DFT results

Crystal	Space group	Case	Theory	Result
ordered Mg0.5Zn0.5Se	P4/mmm, no. 123	applied [110]–[001] shear of +4.5%	PBE	mean distance to the nearest neighbour 2.721 Å; shortest distance from Zn to its first shell of neighbours 2.721 Å; longest distance from Zn to its first shell of neighbours 2.724 Å
rock-salt CaTe	Fm-3m, no. 225	[001] axis strained by +2%, remaining dimensions unchanged	PBEsol	mean distance to the nearest neighbour 3.150 Å; shortest distance from Ca to its first shell of neighbours 3.150 Å; longest distance from Ca to its first shell of neighbours 3.213 Å
ordered Hf0.5Zr0.5N	P-6m2, no. 187	[1-100] axis strained by +1.6%, remaining dimensions unchanged	PBEsol	mean distance to the nearest neighbour 2.261 Å; shortest distance from N to its first shell of neighbours 2.254 Å; longest distance from N to its first shell of neighbours 2.302 Å
C1 N1 Nb1 W1	Pmm2, no. 25	applied [001]–[010] shear of +1.5%	PBE	mean distance to the nearest neighbour 2.195 Å; shortest distance from Nb to its first shell of neighbours 2.241 Å; longest distance from Nb to its first shell of neighbours 2.260 Å
Ga3 In1 S1 Se3	P3m1, no. 156	[1-100] axis strained by +4.5%, remaining dimensions unchanged	PBE+D3(BJ)	mean distance to the nearest neighbour 2.498 Å; shortest distance from S to its first shell of neighbours 2.417 Å; longest distance from S to its first shell of neighbours 2.471 Å
NbMo2ReS8	P3m1	+3% biaxial strain in the (0001) plane, other dimensions held	rev-vdW-DF2	mean distance to the nearest neighbour 2.444 Å; shortest distance from Re to its first shell of neighbours 2.404 Å; longest distance from Re to its first shell of neighbours 2.413 Å
cubic perovskite BaTiO3	-	applied [110]–[001] shear of +1.8%	LDA	mean distance to the nearest neighbour 2.133 Å; shortest distance from O to its first shell of neighbours 1.973 Å; longest distance from O to its first shell of neighbours 1.973 Å
Br2 Pb1	-	sheet	PBE	mean distance to the nearest neighbour 3.078 Å; height between the outermost atoms 3.334 Å; lattice constant a 4.482 Å; mean distance from the Br site to its 3 nearest neighbours 3.078 Å
Co1 Fe1 Ni1 Pd1	Pmmm, no. 47	applied [001]–[100] shear of +2.4%	PBEsol	mean distance to the nearest neighbour 2.525 Å; shortest distance from Ni to its first shell of neighbours 2.525 Å; longest distance from Ni to its first shell of neighbours 2.595 Å
Cl2 Mg1 Na4 Te2	I4/mmm, no. 139	[110] axis strained by -2.25%, remaining dimensions unchanged	PBE	mean distance to the nearest neighbour 2.779 Å; shortest distance from Cl to its first shell of neighbours 2.591 Å; longest distance from Cl to its first shell of neighbours 2.955 Å
Cu2WS4	-	sheet, +1% uniaxial strain in its plane, at right angles to a shortest lattice vector	PBEsol	mean distance to the nearest neighbour 2.253 Å; height between the outermost atoms 2.576 Å; shortest distance from Cu to its first shell of neighbours 2.303 Å; longest distance from Cu to its first shell of neighbours 2.308 Å; transverse strain in the plane -0.099 %
Ge2 Ni7 Pt1 Si6	Pm, no. 6	(010) biaxial strain, ε∥ = +2.4%, ε⊥ = 0	PBEsol	mean distance to the nearest neighbour 2.325 Å; shortest distance from Si to its first shell of neighbours 2.265 Å; longest distance from Si to its first shell of neighbours 2.804 Å